| Formula | Case | Method | Remark | Quadrupole coupling C_Q of ¹⁷O [MHz] |
|---|---|---|---|---|
| amorphous InGaZnO4 quenched at 3 K/ps | O atom (bonded to 3 In; 2.83 Å from the defect) at an O vacancy (charge 0; the missing O was bonded to 2 In and 1 Ga; nearest metals Ga at 1.6 Å, In at 1.8 Å, In at 2.4 Å, Ga at 3.3 Å and Zn at 3.4 Å) | HSE06 on r2SCAN geometries | such values missed their lab check; a learned potential made the glass | 4.15 |